Simulation summary

We ran LAK on r2SCAN geometries on an O atom (bonded to 3 In and 1 Zn; 3.74 Å from the defect) at an O vacancy holding two H (charge 0; as two H on metals; the missing O was bonded to 2 In and 1 Ga; nearest metals In at 1.8 Å, In at 2.1 Å, Ga at 2.9 Å, In at 3.2 Å and In at 3.5 Å) in amorphous mixed oxide of indium, gallium and zinc in the atomic proportions 10:1:1 (remark: such values missed their lab check; a learned potential made the glass) and found that its quadrupole coupling C_Q of ¹⁷O is 2.30 MHz.

We ran transition-state theory with Eckart tunneling on ωB97M-V//ωB97X-D3(BJ) on the gas-phase abstraction pathway from Cu(dmap)2 + H to Cu(CH<sub>3</sub>N(CH<sub>3</sub>)CH<sub>2</sub>C(CH<sub>3</sub>)O)(dmap) + H<sub>2</sub> (dmap: 1-dimethylamino-2-propoxide) (remark: not checked against measurements; spin-contaminated) and found that its log10 of the rate constant in cm³ molecule⁻¹ s⁻¹ (100 °C, high-pressure limit) is -11.8, its log10 of the rate constant in cm³ molecule⁻¹ s⁻¹ (200 °C, high-pressure limit) is -11.5, its log10 of the rate constant in cm³ molecule⁻¹ s⁻¹ (300 °C, high-pressure limit) is -11.4 and its log10 of the rate constant in cm³ molecule⁻¹ s⁻¹ (400 °C, high-pressure limit) is -11.2.

When gaseous Sn(dmae)2 (name: bis(2-dimethylaminoethoxo)tin) is calculated with ωB97M-V//ωB97X-D3(BJ), the change in the cation's energy on relaxing from the neutral's geometry is -0.49 eV.

We ran r2SCAN+rVV10 on Nb4 cluster on Pt(111) (lowest-energy flat-lying configuration) (remark: the program warned about an electronic state) and found that its shortest Nb-Nb distance within the cluster is 2.64 Å, its shortest distance to a surface Pt atom is 2.45 Å, its net Bader charge on the cluster is 3.24 e, its net Hirshfeld spin moment on the cluster is 0.2 μB and its adhesion energy against the free cluster frozen in this shape (positive if bound) is 17.15 eV.